We ran rVV10 on an atomically thin sheet of MoTe$_2$ in P-6m2, #187 (2 layers) and found that its ionisation energy is 4.98 eV. Measurements on MoTe2 (P63/mmc) find an ionisation energy of 4.9 eV ((0001) face, photoemission). When the (001) surface of Ba2Si in Pnma (14.9 Å film) is calculated with vdW-DF3-opt1, the ionisation energy is 2.31 eV. We ran DFT-r2SCAN on the (010) surface of Pb2SnS3 in Pmmn (6.2 Å film) and found that its ionisation energy is 4.02 eV. We ran r2SCAN+rVV10 on an atomically thin sheet of PtSn$_2$Nb$_2$S$_{10}$ in Cm, #8 (2 layers) and found that its ionisation energy is 5.91 eV. We ran r2SCAN+rVV10 on a (100) slab of ZnTa$_2$O$_6$ in Imm2, #44 (11.3 Å film) and found that its ionisation energy is 7.12 eV. We ran HISS on an atomically thin sheet of InGeS$_3$ and found that its ionisation energy is 7.21 eV. We ran mTASK on a (100) slab of GaAlAsSb in Pmm2, #25 (10.5 Å film) and found that its ionisation energy is 4.81 eV. When a two-dimensional crystal of HfZrTiS6 in Cm (1 layer) is calculated with HLE16, the ionisation energy is 7.94 eV.